Simulation summary

With SevenNet-l3i5 (machine-learned potential), we obtain for SnTi6Sb2 (#189) (remark: doubtful: it relaxed to a cell whose proportions differ from the given one's by over 8%) a polycrystalline shear modulus in the Voigt-Reuss-Hill approximation of 18.69 GPa, a Young's modulus E in the Hill approximation of 53.23 GPa, a C11 of 136.9 GPa, a C12 of 125.8 GPa, a C13 of 99.54 GPa and a C33 of 134.8 GPa.

Calculations on ordered Sn0.5Ge0.25Si0.25 (#115) with PBEsol yield a polycrystalline shear modulus in the Voigt-Reuss-Hill approximation of 33.46 GPa, a Young's modulus E in the Hill approximation of 83.67 GPa, a C11 of 104.6 GPa, a C12 of 23.10 GPa, a C13 of 40.00 GPa and a C33 of 86.92 GPa.

Calculations on Ga3AgAs2Te2 (#115) with PET-OMat-S (machine-learned potential) yield a polycrystalline shear modulus in the Voigt-Reuss-Hill approximation of 21.81 GPa, a Young's modulus E in the Hill approximation of 56.81 GPa, a C11 of 81.03 GPa, a C12 of 24.29 GPa, a C13 of 36.88 GPa and a C33 of 73.23 GPa.

Calculations on SnIn2O5 (#63) with PET-OMAD-S (machine-learned potential) yield a polycrystalline shear modulus in the Voigt-Reuss-Hill approximation of 49.27 GPa, a Young's modulus E in the Hill approximation of 132.9 GPa, a Poisson's ratio (Hill) of 0.349, a longitudinal sound velocity vl (polycrystalline) of 5.825 km s⁻¹, a transverse acoustic velocity vT in polycrystalline form of 2.807 km s⁻¹ and a ΘD (elastic) of 387.8 K.

With PET-MAD-S 1.6 (machine-learned potential), we obtain for TlYSSe (#187) a polycrystalline shear modulus in the Voigt-Reuss-Hill approximation of 24.54 GPa, a Young's modulus E in the Hill approximation of 61.67 GPa, a C11 of 81.56 GPa, a C12 of 25.24 GPa, a C13 of 23.93 GPa and a C33 of 71.94 GPa.

Calculations on RhNiCuAl3 (P4mm) with MACE-MPA-0 (machine-learned potential) yield a polycrystalline shear modulus in the Voigt-Reuss-Hill approximation of 70.66 GPa, a Young's modulus E in the Hill approximation of 185.1 GPa, a C11 of 217.8 GPa, a C12 of 132.6 GPa, a C13 of 135.2 GPa and a C33 of 220.0 GPa.

With MACE-MPA-0 (machine-learned potential), we obtain for W3Ta2CN4 (#156) a polycrystalline shear modulus in the Voigt-Reuss-Hill approximation of 136.8 GPa, a Young's modulus E in the Hill approximation of 365.8 GPa, a C11 of 588.6 GPa, a C12 of 266.3 GPa, a C13 of 249.3 GPa and a C33 of 662.7 GPa.

With MACE-MPA-0 (machine-learned potential), we obtain for Ca2Pt3Sb (R-3m) a polycrystalline shear modulus in the Voigt-Reuss-Hill approximation of 41.96 GPa, a Young's modulus E in the Hill approximation of 110.4 GPa, a C11 of 164.0 GPa, a C12 of 56.53 GPa, a C13 of 69.33 GPa and a C33 of 180.6 GPa.

With LDA, we obtain for Al2Ti6O (#225) a polycrystalline shear modulus in the Voigt-Reuss-Hill approximation of 64.85 GPa, a Young's modulus E in the Hill approximation of 170.5 GPa, a C11 of 193.6 GPa, a C12 of 133.4 GPa, a C44 of 107.7 GPa and a Poisson's ratio (Hill) of 0.315.

Calculations on ordered Zr0.5Ti0.5NbN2 (#25) with MACE-MPA-0 (machine-learned potential) yield a polycrystalline shear modulus in the Voigt-Reuss-Hill approximation of 163.9 GPa, a Young's modulus E in the Hill approximation of 413.1 GPa, a Poisson's ratio (Hill) of 0.260, a longitudinal sound velocity vl (polycrystalline) of 8.326 km s⁻¹, a transverse acoustic velocity vT in polycrystalline form of 4.740 km s⁻¹ and a ΘD (elastic) of 708.8 K.

With PBEsol, we obtain for Sr2ScTaO6 (P4/mmm) a polycrystalline shear modulus in the Voigt-Reuss-Hill approximation of 99.15 GPa, a Young's modulus E in the Hill approximation of 247.5 GPa, a C11 of 281.5 GPa, a C12 of 118.5 GPa and a C13 of 80.16 GPa.

Calculations on Pt2AgB (P-3m1) with SevenNet-0 (machine-learned potential) yield a polycrystalline shear modulus in the Voigt-Reuss-Hill approximation of 14.79 GPa, a Young's modulus E in the Hill approximation of 42.28 GPa, a C11 of 120.6 GPa, a C12 of 110.1 GPa, a C13 of 81.12 GPa and a C33 of 119.3 GPa.

With PBEsol, we obtain for Al2AgCuO4 (#187) (1 + 1 superlattice) a polycrystalline shear modulus in the Voigt-Reuss-Hill approximation of 70.78 GPa, a Young's modulus E in the Hill approximation of 187.3 GPa, a highest phonon frequency at q = 0 for the cell used in the calculation of 809.2 cm-1 and a Poisson's ratio (Hill) of 0.323.

With MACE-MPA-0+D3(BJ) (machine-learned potential), we obtain for ordered Cd0.25Hg0.25Zn0.5Te (#111) a polycrystalline shear modulus in the Voigt-Reuss-Hill approximation of 14.78 GPa, a Young's modulus E in the Hill approximation of 40.04 GPa, a C11 of 55.00 GPa, a C12 of 40.19 GPa, a C13 of 40.63 GPa and a C33 of 60.00 GPa.

With PET-OMAD-S (machine-learned potential), we obtain for InB5Sb6 (P3m1) a polycrystalline shear modulus in the Voigt-Reuss-Hill approximation of 22.80 GPa, a Young's modulus E in the Hill approximation of 61.69 GPa, a C11 of 142.1 GPa, a C12 of 48.38 GPa, a C13 of 41.43 GPa and a C33 of 96.14 GPa.

Calculations on Fe2RuIrSr2Si4 (#21) with PET-OMat-S (machine-learned potential) yield a polycrystalline shear modulus in the Voigt-Reuss-Hill approximation of 60.46 GPa, a Young's modulus E in the Hill approximation of 140.7 GPa, a Poisson's ratio (Hill) of 0.164, a longitudinal sound velocity vl (polycrystalline) of 4.814 km s⁻¹, a transverse acoustic velocity vT in polycrystalline form of 3.052 km s⁻¹ and a ΘD (elastic) of 383.4 K.

With MACE-MPA-0 (machine-learned potential), we obtain for NbTaCN (#44) a polycrystalline shear modulus in the Voigt-Reuss-Hill approximation of 126.7 GPa, a Young's modulus E in the Hill approximation of 338.2 GPa, a Poisson's ratio (Hill) of 0.335, a longitudinal sound velocity vl (polycrystalline) of 6.810 km s⁻¹, a transverse acoustic velocity vT in polycrystalline form of 3.393 km s⁻¹ and a ΘD (elastic) of 504.9 K.

With PBEsol, we obtain for InHg2CuSe4 (#8) a polycrystalline shear modulus in the Voigt-Reuss-Hill approximation of 17.01 GPa, a Young's modulus E in the Hill approximation of 46.10 GPa, a Poisson's ratio (Hill) of 0.355, a longitudinal sound velocity vl (polycrystalline) of 3.274 km s⁻¹, a transverse acoustic velocity vT in polycrystalline form of 1.551 km s⁻¹ and a ΘD (elastic) of 174.7 K.

Calculations on ordered InTe0.25Se0.25S0.5 (#8) with PET-OMat-S+D3(BJ) (machine-learned potential) yield a polycrystalline shear modulus in the Voigt-Reuss-Hill approximation of 13.04 GPa, a Young's modulus E in the Hill approximation of 33.64 GPa, a highest phonon frequency at q = 0 for the cell used in the calculation of 276.7 cm-1 and a Poisson's ratio (Hill) of 0.289.

With SevenNet-0 (machine-learned potential), we obtain for ordered Sr1.5Ca0.5Ga (#123) a polycrystalline shear modulus in the Voigt-Reuss-Hill approximation of 8.85 GPa, a Young's modulus E in the Hill approximation of 23.45 GPa, a C11 of 33.51 GPa, a C12 of 17.76 GPa, a C13 of 18.44 GPa and a C33 of 25.87 GPa.

With PBEsol, we obtain for ordered Ga0.25Al0.75As (#121) a polycrystalline shear modulus in the Voigt-Reuss-Hill approximation of 40.19 GPa, a Young's modulus E in the Hill approximation of 101.5 GPa, a C11 of 108.1 GPa, a C12 of 53.24 GPa and a C13 of 53.24 GPa.

With Stillinger-Weber (force field), we obtain for ordered Cd0.25Zn0.75S0.25Te0.75 (#160) a polycrystalline shear modulus in the Voigt-Reuss-Hill approximation of 25.70 GPa, a Young's modulus E in the Hill approximation of 67.83 GPa, a C11 of 108.2 GPa, a C12 of 51.72 GPa, a C13 of 39.17 GPa and a C33 of 91.51 GPa.

Calculations on NaLiCa2SbP (Pm) with PET-MAD-S 1.6 (machine-learned potential) yield a polycrystalline shear modulus in the Voigt-Reuss-Hill approximation of 17.54 GPa, a Young's modulus E in the Hill approximation of 45.08 GPa, a highest phonon frequency at q = 0 for the cell used in the calculation of 326.7 cm-1, a Poisson's ratio (Hill) of 0.285, a longitudinal sound velocity vl (polycrystalline) of 4.716 km s⁻¹ and a transverse acoustic velocity vT in polycrystalline form of 2.585 km s⁻¹.

With PET-OMat-S (machine-learned potential), we obtain for AgPtMg6 (#139) a polycrystalline shear modulus in the Voigt-Reuss-Hill approximation of 24.60 GPa, a Young's modulus E in the Hill approximation of 63.58 GPa, a C11 of 110.6 GPa, a C12 of 14.70 GPa, a C13 of 46.09 GPa and a C33 of 48.68 GPa.